Q: What does vdW-DF3-opt2 give for SbH4Br [P4/nmm]?
A: The cell volume per atom is 14.7 Å³/atom.